Computed values

| Compound | Space group | System | Method | Remark | ²⁷Al principal hyperfine constant Aii (smallest in magnitude) [MHz] | ²⁷Al principal hyperfine constant Aii (middle in magnitude) [MHz] | Principal ²⁷Al hyperfine coupling of largest magnitude [MHz] |
|---|---|---|---|---|---|---|---|
| alpha-alumina | R-3c | P_{O}, charge 0, spin 1/2, about C2 symmetry, nucleus: Al with 6 O at 1.86 to 1.97 Å, 4.71 Å from the atom with the most spin, mean of 2 alike | HSE06 | the isotropic part lacks core polarization | 9.62 | 9.65 | 13.5 |